reaction Rh(acac)(cod)* → Rh(acac)* + cod* on Rh(111) precovered with 2.5 CH3 per nm², 1.57 nm² cell, acac: acetylacetonate, cod: 1,5-cyclooctadiene / harmonic transition-state theory on rev-vdW-DF2 (remark: this method missed its lab check on clean surfaces' barriers; the layer rearranges into a higher form than its reference, and a lower one may exist; the search may have missed a lower arrangement of the layer; DFT didn't follow the whole path; may be too fast, as any rise to the separated fragments isn't counted) / log10(k<sub>f</sub>/s⁻¹) at 200 °C -2.2 / log10(k<sub>f</sub>/s⁻¹) at 300 °C 0.6 / log10(k<sub>f</sub>/s⁻¹) at 400 °C 2.7